First-principles data

Mn at the Mo(110)/TaN(0001) coincidence interface with N-terminated WC-type TaN, Γ = 1/1.05 atoms/nm², 15:14 interface supercell, twisted by 0.4°, TaN lattice strained 1.4% and -0.7%
functional: PBEsol
remark: the same calculation in r2SCAN missed its lab check; an idealized interface, with no sites tried inside the TaN; the fracture surfaces are metastable
Δ(2γ_int) per solute atom in the Rice-Wang model, solute on the Mo fracture surface (negative = embrittling): -0.55 eV

Mn on Al sites at the coincidence-matched interface of Si-terminated 3C-SiC(111) with Al3Sc(111), Γ = 1/1.16 atoms/nm², 4:13 interface supercell, twisted by 13.9°, SiC lattice strained 4.1% and 4.1%
functional: r²SCAN
remark: this method missed its lab check; an idealized interface, with no sites tried inside the SiC; the conductor would break within itself first; includes a transfer of charge that parted faces wouldn't have
Rice-Wang change in work of separation per solute atom, solute on the SiC fracture surface (negative if embrittling): 1.13 eV
ΔW_sep/A, solute on the SiC fracture surface: 0.16 J/m^2

Al-site Mg at the [1-10] symmetric tilt Σ3 (111) grain boundary in CsCl-type RhAl, one solute per 0.61 nm² of boundary area
functional: RPBE
remark: not checked against measurements; the fracture surfaces are metastable
Δ(2γ_int) per solute atom in the Rice-Wang model, solute at its most stable site on either fracture surface (negative = embrittling): -0.48 eV

Zn at the Ir(111)/TiN(111) coincidence interface with N-terminated TiN, Γ = 1/1.02 atoms/nm², 16:13 interface supercell, twisted by 13.9°, TiN lattice strained 0.8% and 0.8%
functional: PBEsol
remark: the same calculation in r2SCAN missed its lab check; an idealized interface, with no sites tried inside the TiN
Rice-Wang change in work of separation per solute atom, solute on the TiN fracture surface (negative if embrittling): 0.49 eV

Ti segregated to the coincidence interface between Ir(111) and N-terminated wurtzite AlN(000-1), Γ = 1/0.77 atoms/nm², 4:3 interface supercell, twisted by 30°, AlN lattice strained 1% and 1%
functional: r²SCAN
remark: this method missed its lab check; an idealized interface, with no sites tried inside the AlN; the fracture surfaces are metastable
Δ(2γ_int) per solute atom in the Rice-Wang model, solute on the Ir fracture surface (negative = embrittling): -1.52 eV
areal change in interface separation energy caused by the solute, solute left on the Ir surface: -0.32 J/m^2

Cr at the Cu(111)/TiN(111) coincidence interface with N-terminated TiN, Γ = 1/0.66 atoms/nm², 4:3 interface supercell, twisted by 30°, TiN lattice strained -2.4% and -2.4%
functional: PBEsol
remark: the same calculation in r2SCAN missed its lab check; an idealized interface, with no sites tried inside the TiN; the two sides sheared, so it depends on the coverage
Rice-Wang change in work of separation per solute atom, solute on the TiN fracture surface (negative if embrittling): -1.32 eV

Sn substituting for Ni at the coincidence interface of NiAl(110) with O-terminated α-quartz SiO2(0001), one solute atom per 1.74 nm², matched at 15:8 surface cells, rotated by 30°, SiO2 strained by 2.9% and 0.8%
functional: r²SCAN
remark: this method missed its lab check; an idealized interface, with no sites tried inside the SiO2; the partner has distorted; the conductor would break within itself first; the fracture surfaces are metastable; the bare oxygen-rich face may have a lower form
Rice-Wang change in work of separation per solute atom, solute on the NiAl fracture surface (negative if embrittling): -0.70 eV
ΔW_sep/A, solute on the NiAl fracture surface: -0.06 J/m^2

Cr-doped Σ3 (112)[1-10] symmetric tilt grain boundary in bcc Mo, one solute per 0.73 nm² of boundary area
functional: r²SCAN
remark: only its sign was checked against measurements
Δ(2γ_int) per solute atom in the Rice-Wang model, solute at its most stable site on either fracture surface (negative = embrittling): -0.37 eV
solute-induced change in work of separation, with the solute at its most stable site on either fracture surface: -0.08 J/m^2

interfacial Mn replacing Cu in the CSL-matched θ-CuAl2/TiN (001)/(001) interface with Al-terminated θ-CuAl2, Γ = 1/0.72 atoms/nm², 1:4 interface supercell, twisted by 0°, TiN lattice strained 0.3% and 0.3%
functional: r²SCAN
remark: this method missed its lab check; an idealized interface, with no sites tried inside the TiN
Rice-Wang change in work of separation per solute atom, solute on the TiN fracture surface (negative if embrittling): 3.10 eV
ΔW_sep/A, solute on the TiN fracture surface: 0.69 J/m^2

In at the Rh(111)/α-Al2O3(0001) coincidence interface with Al-terminated α-Al2O3, Γ = 1/0.75 atoms/nm², 3:1 interface supercell, twisted by 30°, Al2O3 lattice strained -2.2% and -2.2%
functional: RPBE
remark: the same calculation in r2SCAN missed its lab check; an idealized interface, with no sites tried inside the Al2O3; the cell's two interfaces act on each other across the thin layer; a lower structure may exist; a lower, rearranged form isn't counted
Δ(2γ_int) per solute atom in the Rice-Wang model, solute on the Rh fracture surface (negative = embrittling): -1.02 eV

Cl at the Σ3 (112)[1-10] symmetric tilt grain boundary in bcc W, one solute atom per 0.74 nm²
functional: RPBE
remark: only its sign in r2SCAN was checked against measurements
Δ(2γ_int) per solute atom in the Rice-Wang model, solute at its most stable site on either fracture surface (negative = embrittling): -6.73 eV

Mg solute atom at the [001] symmetric tilt Σ5 (310) grain boundary in face-centred cubic Ir, one solute per 0.94 nm² of boundary area
functional: r²SCAN
remark: only its sign was checked against measurements
Rice-Wang ΔW_sep per solute, no solute migration to a better surface site after cleavage (< 0 embrittling): -0.10 eV
change in the Griffith work of interfacial separation due to the solute (solute left at the site where cleavage finds it): -0.02 J/m^2

C at the W(001)/TiN(001) coincidence interface, Γ = 1/0.80 atoms/nm², 8:9 interface supercell, twisted by 45°, TiN lattice strained -0.2% and -0.2%
functional: RPBE
remark: the same calculation in r2SCAN missed its lab check; an idealized interface, with no sites tried inside the TiN
Δ(2γ_int) per solute atom in the Rice-Wang model, solute on the W fracture surface (negative = embrittling): -1.05 eV

C54 TiSi2(001)/bcc Ta(110) coincidence interface with W at a substitutional Si site, one impurity atom per 1.18 nm², supercell of 6:15 surface unit cells, 10.7° in-plane rotation, 1.6% and 0.2% strain applied to tantalum, indexed with a < b < c
functional: PBEsol
remark: the same calculation in r2SCAN missed its lab check; an idealized interface, with no sites tried inside the Ta; the conductor would break within itself first
Rice-Wang change in work of separation per solute atom, solute on the TiSi2 fracture surface (negative if embrittling): 0.42 eV

Ru at the fcc Cu Σ7 (321)[-111] symmetric tilt GB, one solute per 0.96 nm² of boundary area
functional: RPBE
remark: only its sign in r2SCAN was checked against measurements
Rice-Wang ΔW_sep per solute, no solute migration to a better surface site after cleavage (< 0 embrittling): 0.44 eV

Mg at the coincidence interface of Ir(111) with bcc Ta(110), one solute atom per 0.77 nm², matched at 6:5 surface cells, rotated by 19.5°, Ta strained by 0.8% and -1.3%
functional: RPBE
remark: the same calculation in r2SCAN missed its lab check; an idealized interface, with no sites tried inside the Ta; the conductor would break within itself first
Δ(2γ_int) per solute atom in the Rice-Wang model, solute on the Ta fracture surface (negative = embrittling): 0.45 eV

Ru_Co at the coincidence interface of B20 CoSi(001) with O-terminated α-quartz SiO2(0001), Γ = 1/1.54 atoms/nm², 8:7 interface supercell, twisted by 0°, SiO2 lattice strained 2.9% and 1.8%
functional: PBEsol
remark: the same calculation in r2SCAN missed its lab check; an idealized interface, with no sites tried inside the SiO2; the partner has distorted; the host has moments that may be an artifact; the interface was relaxed in a higher electronic state; the conductor would break within itself first; the fracture surfaces are metastable; the bare oxygen-rich face may have a lower form
Rice-Wang change in work of separation per solute atom, solute on the CoSi fracture surface (negative if embrittling): -0.16 eV

Ag-for-W substitution at the (112)[1-10] symmetric tilt grain boundary in WSi2 with the C11b structure, one solute per 0.82 nm² of boundary area
functional: r²SCAN
remark: not checked against measurements
Δ(2γ_int) per solute atom in the Rice-Wang model, solute at its most stable site on either fracture surface (negative = embrittling): -2.21 eV
solute-induced change in work of separation, with the solute at its most stable site on either fracture surface: -0.43 J/m^2
free surface segregation energy E_seg (bulk WSi2 substitutional reference, solute in its lowest-energy site on either fracture surface, exothermic negative): -3.20 eV

Mo substituting for Al at the Σ5 (310)[001] symmetric tilt grain boundary in IrAl with the CsCl structure, one solute per 0.85 nm² of boundary area
functional: RPBE
remark: not checked against measurements
Rice-Wang ΔW_sep per solute, no solute migration to a better surface site after cleavage (< 0 embrittling): 0.87 eV

Co substituting for Si at the (131) twin boundary in C54 TiSi2, one solute atom per 0.73 nm², with a the shortest axis and c the longest
functional: PBEsol
remark: not checked against measurements
Δ(2γ_int) per solute atom in the Rice-Wang model, solute at its most stable site on either fracture surface (negative = embrittling): 0.64 eV

interfacial Zn at coincident Mo(110)/Ti(0001), 1.05 nm² of interface per solute atom, supercell with 15:14 surface cells, rotation angle 0.4°, in-plane strains in Ti of 1.4% and -0.6%
functional: RPBE
remark: the same calculation in r2SCAN missed its lab check; an idealized interface, with no sites tried inside the Ti; the partner has distorted; may depend strongly on the coverage; the host has moments that may be an artifact
Δ(2γ_int) per solute atom in the Rice-Wang model, solute on the Ti fracture surface (negative = embrittling): 0.07 eV

Ca at the Mo(001)/TiN(001) coincidence interface, Γ = 1/0.79 atoms/nm², 8:9 interface supercell, twisted by 45°, TiN lattice strained -0.7% and -0.7%
functional: r²SCAN
remark: this method missed its lab check; an idealized interface, with no sites tried inside the TiN
Rice-Wang change in work of separation per solute atom, solute on the TiN fracture surface (negative if embrittling): 0.50 eV
ΔW_sep/A, solute on the TiN fracture surface: 0.10 J/m^2

Ti at the coincidence interface of Mo(110) with β-Si3N4(0001), one solute atom per 1.05 nm², matched at 15:2 surface cells, rotated by 19.5°, Si3N4 strained by 3.6% and 1.5%
functional: RPBE
remark: the same calculation in r2SCAN missed its lab check; an idealized interface, with no sites tried inside the Si3N4; the fracture surfaces are metastable; the parted face has a broken bond, near which the guest sits; includes a transfer of charge that parted faces wouldn't have
Rice-Wang change in work of separation per solute atom, solute on the Si3N4 fracture surface (negative if embrittling): -1.54 eV

palladium at the coincidence-lattice interface between Ru(0001) and the O-terminated (0001) face of α-quartz SiO2, Γ = 1/0.82 atoms/nm², 13:4 interface supercell, twisted by 13.9°, SiO2 lattice strained -0.9% and -0.9%
functional: RPBE
remark: the same calculation in r2SCAN missed its lab check; an idealized interface, with no sites tried inside the SiO2; the fracture surfaces are metastable; the bare oxygen-rich face may have a lower form
Δ(2γ_int) per solute atom in the Rice-Wang model, solute on the Ru fracture surface (negative = embrittling): -0.18 eV